Computed values

crystal, system, functional, remark, ⁷¹Ga quadrupolar coupling constant C_Q [MHz]
"amorphous mixed oxide of indium, gallium and zinc in the atomic proportions 1:4:1", "Ga atom (bonded to 6 O; 3.91 Å from the defect) at interstitial H (charge +1; as a hydroxyl; nearest metals Ga at 2.4 Å, In at 2.7 Å, Ga at 3.0 Å, Zn at 3.1 Å and Ga at 3.4 Å)", HSE06 on r²SCAN geometries, such values missed their lab check; a learned potential made the glass, 17.7